{"formula": "Rb2KTeH", "sg": "P4/mmm", "case": "neutral H vacancy, 40-atom cell, from the pure elements", "xc": "HSE", "remark": "doubtful: it includes the strain energy of another functional's geometry", "E_form [eV]": 1.16}
{"formula": "CsCl-type CuGd", "xc": "HSEsol", "calculated bandgap energy [eV]": 0.00}